crystal; system; method; remark; result
gas-phase reaction ZnCl(OCH2CF3) → ZnCl + OCH2CF3; -; ωB97M-V//PBE0-D3(BJ); "not checked against measurements; unsure, as CCSD(T) disagrees"; "bond dissociation enthalpy at 298 K 360.4 kJ/mol; Gibbs energy of reaction at 298 K and 1 bar 311 kJ/mol; Gibbs energy of reaction at 500 K and 1 bar 276 kJ/mol; Gibbs energy of reaction at 700 K and 1 bar 240 kJ/mol"
gas-phase reaction Ti(NMe2)3(OSiH3) → Ti(NMe2)3 + OSiH3; -; r²SCAN-D4//PBE0-D3(BJ); not checked against measurements; bond dissociation enthalpy at 298 K 518.4 kJ/mol
the gas-phase reaction Li(iPr-amd) → Li + iPr-amd; iPr-amd: N,N'-diisopropylacetamidinato; CCSD(T)//PBE0-D3(BJ); not checked against measurements; bond dissociation enthalpy at 298 K 374.8 kJ/mol
gas-phase reaction Rh(thd)3 → Rh(thd)2 + thd; thd: 2,2,6,6-tetramethyl-3,5-heptanedionato; PBE0-D3(BJ); not checked against measurements; "bond dissociation enthalpy at 298 K 303.0 kJ/mol; reaction entropy at 298 K and 1 bar 262 J/(mol K)"
the gas-phase reaction GeH2(NMe2)2 → GeH(NMe2)2 + H; -; ωB97M(2)//PBE0-D3(BJ); -; bond dissociation enthalpy at 298 K 340.8 kJ/mol
gas-phase reaction GaMe2Et → GaMe2 + Et; -; ωB97M(2)//PBE0-D3(BJ); not checked against measurements; bond dissociation enthalpy at 298 K 301.0 kJ/mol
gas-phase reaction Mo(MeCp)(CO)2(NO) → Mo(MeCp)(CO)(NO) + CO; -; ωB97M-V//PBE0-D3(BJ); this method missed its lab check; "bond dissociation enthalpy at 298 K 198.0 kJ/mol; Gibbs energy of reaction at 298 K and 1 bar 153 kJ/mol; Gibbs energy of reaction at 500 K and 1 bar 120 kJ/mol; Gibbs energy of reaction at 700 K and 1 bar 88 kJ/mol"
gas-phase reaction Si(CF3)4 → Si(CF3)3 + CF3; -; r²SCAN-D4//PBE0-D3(BJ); -; bond dissociation enthalpy at 298 K 314.5 kJ/mol